compound & case & method & lowest-energy spin multiplicity \\
\hline
gaseous SiCl(SH) & name: chloro(sulfanyl)silicon & ωB97M-V//ωB97X-D3(BJ) & 1 \\
gaseous OsCl3⁺ & cation of: osmium trichloride & ωB97M-V//ωB97X-D3(BJ) & 3 \\